Simulation summary

Task: estimate the MS0 result for rhombohedral V₆TeSe (R3̄).
Answer: electronic DOS in a window of about ±0.4 eV centered on the Fermi energy 0.604 states/eV per atom

Task: estimate the hybrid DFT (HSE06) result for tetragonal La₂S₂Te (I4/mmm).
Answer: calculated minimum vertical band gap 1.991 eV and median optical excitation energy 4.864 eV

Q: What does DFT (PBEsol) give for triclinic Al₅Ga₃P₄As₄ (P1) (-1.5% axial strain in the [100] direction)?
A: The V/N is 17.2 A^3/atom.

Task: estimate the PBEsol+D3(BJ) result for a sheet of Sb2SeS2.
Answer: electron band mass 0.21 mₑ